Computed values

| formula | system | method | remark | result |
|---|---|---|---|---|
| TMS-capped α-cristobalite SiO2(101) (2.4 OTMS/nm², 2.4 OH/nm²) | etch step (*O)Si(CH3)3 + FNO(g) → (*O)SiF(CH3)2 + CH3(NO)(g) (FNO replacing CH3), 1.63 nm² cell | ωB97M-V//r²SCAN+rVV10 | r2SCAN+rVV10 missed its lab check on barriers; a lower path may exist; a structure isn't fully relaxed | energy barrier of the back reaction from the adsorbed products 3.85 eV |
| Co/Si-terminated B20 CoSi(210) with a flat, clean surface | cut with its top layer 0.18 Å above the next (Co/Si) layer, termination variant 1, primitive surface cell | r²SCAN + Boltzmann transport | this method missed its lab check on pure metals; leaves out conduction by topological surface states; a lower electronic state was found but not used | 1 − p, with p the Fuchs specularity parameter (0 for specular reflection) 0.301; Δρ·d per surface, thick-film limit, averaged over current directions 63.45 μΩ cm nm; dρ/d(1/t) per surface in the thick-film limit, J ∥ [001] 30.83 μΩ cm nm; dρ/d(1/t) per surface in the thick-film limit, J ∥ [1-20] 95.75 μΩ cm nm; unrelaxed 1 − p, with p the Fuchs specularity parameter (0 for specular reflection) 0.282; thickness-normalised excess resistivity Δρ·d for one surface of a thick film, 100% diffuse scattering 210.58 μΩ cm nm |
| one N atom replacing one O atom in amorphous In-Ga-Zn oxide (In:Ga:Zn atomic ratio 1:4:1) | at an O site originally bonded to Ga at 1.81 Å, Ga at 1.87 Å, Zn at 1.94 Å, Fermi level at the conduction band minimum, against ½N2 and ½O2 | DD-PBE0 | a learned potential made the glass; not checked against measurements, and a related check on crystals missed; one site in one model | E_form, charge state +1 6.44 eV; E_form, charge state -1 3.18 eV |
| isolated neutral Cu–Lu atom pair | lowest electronic state found, relative to the separate atoms | scalar-relativistic LDA | not checked against measurements | energy relative to the separated atoms at R = 0.35 Å 7343.2 eV; energy relative to the separated atoms at R = 0.4 Å 4930.8 eV; energy relative to the separated atoms at R = 0.45 Å 3422.8 eV; energy relative to the separated atoms at R = 0.5 Å 2444.0 eV; energy relative to the separated atoms at R = 0.6 Å 1307.2 eV; energy relative to the separated atoms at R = 0.7 Å 707.7 eV |